First-principles data

| formula | symmetry | theory | ρ [g cm⁻³] | average distance from each atom to its closest neighbor [Å] | unit-cell parameter a [Å] | c-axis lattice parameter [Å] | average nearest-neighbor distance at the 6-coordinate Ti site [Å] |
|---|---|---|---|---|---|---|---|
| WTiS₃Se | P3m1 | rev-vdW-DF2 | 5.944 | 2.443 | 3.315 | 11.94 | 2.408 |